First-principles data

Task: estimate the DFT-r2SCAN result for Ca2Rh5InGe2 (space group P4/mbm).
Answer: Re ε$_{r}$ at 633 nm wavelength -4.4 and imaginary part of the relative permittivity at 633 nm 19

Task: estimate the DFT-r2SCAN result for La2Pd2Pt6P (space group Amm2).
Answer: Re ε$_{r}$ at 633 nm wavelength -2.7 and imaginary part of the relative permittivity at 633 nm 25

Q: What does DFT-r2SCAN give for Pd$_{5}$InSe (space group P4/mmm)?
A: The Re ε$_{r}$ at 633 nm wavelength is -8.5 and the imaginary part of the relative permittivity at 633 nm is 21.

Q: What does r2SCAN+rVV10 give for Ba$_{3}$Y$_{3}$ScTe$_{8}$ (space group R$\bar{3}$m)?
A: The Re ε$_{r}$ at 633 nm wavelength is 5.9 and the imaginary part of the relative permittivity at 633 nm is 0.94.

Q: What does DFT-r2SCAN give for Mg2Pt9Zn (space group P4/mmm)?
A: The Re ε$_{r}$ at 633 nm wavelength is -7.3 and the imaginary part of the relative permittivity at 633 nm is 24.

Q: What does r2SCAN+rVV10 give for Hg$_{2}$TeS (space group I$\bar{4}$2d)?
A: The Re ε$_{r}$ at 633 nm wavelength is 12 and the imaginary part of the relative permittivity at 633 nm is 7.4.

Task: estimate the DFT-r2SCAN result for Mg$_{8}$Pt$_{2}$Ge (space group Immm).
Answer: Re ε$_{r}$ at 633 nm wavelength -4.4 and imaginary part of the relative permittivity at 633 nm 16

Q: What does DFT-r2SCAN give for Ti$_{5}$Al (space group P$\bar{6}$2m)?
A: The Re ε$_{r}$ at 633 nm wavelength is -2.6 and the imaginary part of the relative permittivity at 633 nm is 23.

Q: What does r2SCAN+rVV10 give for AgSn$_{3}$Se$_{4}$ (space group Cmmm)?
A: The Re ε$_{r}$ at 633 nm wavelength is 11 and the imaginary part of the relative permittivity at 633 nm is 21.

Q: What does DFT-r2SCAN give for YScAg$_{2}$Sn$_{2}$ (space group P3m1)?
A: The Re ε$_{r}$ at 633 nm wavelength is 4.0 and the imaginary part of the relative permittivity at 633 nm is 30.

Q: What does DFT-r2SCAN give for HfRhIrZn (space group F$\bar{4}$3m)?
A: The Re ε$_{r}$ at 633 nm wavelength is -5.6 and the imaginary part of the relative permittivity at 633 nm is 18.

Task: estimate the r2SCAN+rVV10 result for Sr$_{6}$Ge$_{2}$ON (space group Fm$\bar{3}$m).
Answer: Re ε$_{r}$ at 633 nm wavelength 8.3 and imaginary part of the relative permittivity at 633 nm 1.4

Q: What does DFT-r2SCAN give for CaCu$_{2}$In$_{3}$ (space group P6/mmm)?
A: The Re ε$_{r}$ at 633 nm wavelength is -7.9 and the imaginary part of the relative permittivity at 633 nm is 18.

Q: What does DFT-r2SCAN give for LaMgAgSn$_{2}$ (space group I$\bar{4}$m2)?
A: The Re ε$_{r}$ at 633 nm wavelength is 5.1 and the imaginary part of the relative permittivity at 633 nm is 19.

Task: estimate the r2SCAN+rVV10 result for Ta$_{2}$Se$_{3}$ (space group C2/m).
Answer: Re ε$_{r}$ at 633 nm wavelength 9.7 and imaginary part of the relative permittivity at 633 nm 7.7

Q: What does DFT-r2SCAN give for Sc$_{2}$Au (space group P$\bar{6}$2m)?
A: The Re ε$_{r}$ at 633 nm wavelength is -3.2 and the imaginary part of the relative permittivity at 633 nm is 12.